First-principles data

DFT-r2SCAN predicts that Hf4TiCrC4 (space group C2/m) has a N(E) within ~0.4 eV of E_F of 0.553 states/eV per atom.
r²SCAN-L gives erbium oxyselenide (Er2O2Se) (space group P-3m1) a total magnetic moment per atom of 1.2 μ_B/atom.
DFT-HSE06 predicts that the neutral phosphorus vacancy (V_P) (next to 1 As and 3 Ga) in Ga3P2As (space group C2/m) (36-atom supercell) has a calculated largest energy gap near the Fermi level of 0.759 eV and a calculated E_gap (HOMO-LUMO) of 0.000 eV.
DFT-PBEsol predicts that Na substituting for Y in beta-Y2Si2O7 (space group C2/m) (1 in 6) has a net spin magnetic moment per cell of 2 μB and a largest single-site spin moment (m_max) of 0.248 μB.
DFT-r2SCAN gives a (110) slab of Y5Bi4S (space group I4/m) (6.8 Å thin film) a surface energy per unit area of 0.8 J/m2.
MS-B86bl gives a neutral Ga vacancy (site 1 of 7) in Mg3Ga13 (space group Amm2) (32-atom cell) a N(E) within ~0.4 eV of E_F of 0.381 states/eV per atom.
DFT-PBEsol gives Hf substituting for Nb (next to 12 Al) in Ti3Nb3Al10 (space group Cmmm) (1 in 6) a N(E) within ~0.4 eV of E_F of 0.539 states/eV per atom.
DFT-r2SCAN gives the (100) surface of SrPt2ZnGe (space group I-4m2) (4.3 Å film) a N(E) within ~0.2 eV of E_F of 0.452 states/eV per atom.
DFT-r2SCAN predicts that a (101) slab of SrGa6 (space group P4/nbm) (11.9 Å thin film) has a N(E) within ~0.2 eV of E_F of 0.285 states/eV per atom.
DFT-r2SCAN predicts that a (10-10) slab of Sc2ZrO (space group P63/mmc) (8.2 Å thin film) has a vacuum work function of 2.9 eV.
r²SCAN-L gives the neutral nickel vacancy (V_Ni) (site 1 of 3) in Ni7B3 (space group P63mc) (in the boron-rich limit, using a cell of 40 atoms) (remark: doubtful: it includes the strain energy of another functional's geometry) an E_form of 1.2 eV.
DFT-r2SCAN gives a neutral silicon-on-indium antisite (Si_In) in a sheet of InSiS3 (30-atom supercell, referenced to the pure elements) an E_form of 1.5 eV.
DFT-PBEsol gives La2Pd4BiSb3 (space group P-4m2) a N(E) within ~0.4 eV of E_F of 0.428 states/eV per atom.
HSE12 predicts that the (010) surface of Sc3NO3 (space group P21/m) (6.3 Å film) has an E_vac − E_CBM of 1.7 eV.
DFT-PBEsol predicts that Ba2CuAsO (space group P21/m) (remark: doubtful) has a conduction-band effective mass of 0.32 mₑ.
DFT-r2SCAN gives a (010) slab of Mo3GeSi5 (space group Imm2) (19.3 Å thin film) a vacuum work function of 4.8 eV.
MS-B86bl predicts that the (11-20) surface of BaCu2Se2 (space group P-3m1) (6.3 Å film) has an ionisation energy of 3.2 eV.
PET-OMat-S+D3(BJ) (machine-learned potential) predicts that Zr2S3Se (space group C2/m) has a Voigt–Reuss–Hill shear modulus of 19.40 GPa, a modulus of elasticity (Hill average) of 49.54 GPa and a Hill-averaged Poisson ratio of 0.277.
DFT-r2SCAN predicts that In2Ga2B4AsP7 (space group P1) has a hole effective mass (harmonic mean over directions) of 0.269 mₑ.
DFT-HSE06 gives a substitutional zirconium impurity at the hafnium site (Zr_Hf) (site 2 of 3) in Hf3TaN4 (space group Pmm2) (1/12 substitution) a N(E) within ~0.4 eV of E_F of 0.265 states/eV per atom.
PET-MAD-S 1.6 (machine-learned potential) gives Sn4Se3SC4N4F4 (space group Pm) (remark: doubtful: it includes the strain energy of another functional's geometry) an alloy formation enthalpy from the Pnma parent compounds SnSCNF and SnSeCNF of 0.197 meV per atom.
PBEsol+DMFT predicts that a (100) slab of FeHgO (space group C2/m) (4.3 Å thin film) has a largest long-lived d-shell local moment in the paramagnetic state of 3.531 μB and a largest instantaneous d-shell moment m_inst of 3.634 μB.
DFT-r2SCAN predicts that a substitutional bismuth impurity at the tellurium site (Bi_Te) (site 1 of 5) in CdHg7S3Te5 (space group P1) (1/10 substitution) has a calculated E_gap (HOMO-LUMO) of 0.000 eV.
AM05 gives Co3Pd2 (space group P63/mmc) a N(E) within ~0.4 eV of E_F of 1.007 states/eV per atom, a spin polarization near E_F of -65.54 % and a largest single-site spin moment (m_max) of 1.865 μB.